the study of doping limits (r2SCAN, against HSE06's band edges) predicts that cubic Pd2Er2O7 (space group Fd-3m, cubic) has a p-type doping limit above the valence-band top of 0.51 eV.
r2SCAN+rVV10 gives TlSiTe2 (space group I-42m) a computed least direct gap of 1.49 eV.
r2SCAN meta-GGA gives trigonal NbKTeO6 (space group P312, trigonal) a shear modulus of 24 GPa and a Young's modulus of 64 GPa. Measurements on NbKTeO6 (phase not stated) find a shear modulus of 80.6 GPa (ceramic, 298 K) and a Young's modulus of 196 GPa (ceramic, 298 K).
r2SCAN meta-GGA predicts that tetragonal Ni5Fe3Si (space group P4/mmm, tetragonal) has a net magnetic moment of 1.17 μB per atom.
r2SCAN+rVV10 predicts that CsCuCd2Ga6Sn8Te8 (space group R-3m) has a density of 4.90 g/cm³, an energy above competing phases of 123 meV/atom, a cohesive energy of 3.03 eV/atom and a states at Fermi level of 0.07 per eV per atom.
HSE06 with spin-orbit coupling where it matters, at 300 K gives Zn3BeAl8O16 (space group P-4m2) a density-of-states mass of the electrons in HSE06 of 0.40 mₑ.
r2SCAN meta-GGA gives orthorhombic YLaTeO6 (space group P2_12_12_1, orthorhombic) (species: H2O) an energy given off on taking up H2O of 0.64 eV per molecule and a mass that the first step takes up as H2O of 0.00 %.
r2SCAN meta-GGA gives a neutral vacant selenium site (Va_Se) in monoclinic Sr10As2Se7 (space group C2/m, monoclinic) (Se-rich) a formation energy of 5.07 eV.
r2SCAN meta-GGA predicts that a neutral vacant oxygen site (Va_O) in monoclinic V2InLi3O8 (space group C2/m, monoclinic) has a change of the net moment by a vacancy of 0.00 μB.
r2SCAN meta-GGA gives CaCe4N6 (space group C2/m) a volume of 17.1 Å³ per atom.
r2SCAN+rVV10 gives TlAgUS3 (space group Cmcm) a largest atomic moment of 1.92 μB, a magnetisation of 0.16 T and a lead of parallel spins over the best other order of 1 meV per magnetic atom.
r2SCAN+U gives rhombohedral MoCrO3 (space group R-3, rhombohedral) a net magnetic moment of 0.00 μB per atom.